Calculated properties

Si(001)-(2×1):H, reaction Si3H8(g) + H* → Si2H5* + SiH4(g) (exchange with a surface group; the molecule's Si atom gives one of its own H atoms to the leaving group, and takes the surface's) at a surface Si atom, periodic surface cell, 2.36 nm²
functional: r2SCAN+rVV10
TS distance between the two Si atoms that become bonded: 3.16 Å
TS bond distance Si-H, shorter of the two bonds formed in the reaction: 1.61 Å
distance between Si and H at the transition state, the longer of two bonds the reaction forms: 2.32 Å
d(Si–Si) at the TS (bond cleaved): 2.84 Å
TS bond length of the shorter of the two Si–H bonds that are cleaved: 1.51 Å
R(Si-H) in the transition-state geometry, longer of the two bonds broken: 1.67 Å